{"formula": "La4Ag3Sn", "sg": "I4/mmm", "xc": "vdW-DF3-opt2", "density of electronic states g(E) within roughly 0.2 eV on either side of the Fermi level [states/eV per atom]": 1.176}
{"formula": "NbRu3(1 0 0) surface", "sg": "I4/mmm", "case": "5.8 Å thick layer", "xc": "optB88-vdW", "density of electronic states g(E) within roughly 0.2 eV on either side of the Fermi level [states/eV per atom]": 1.376}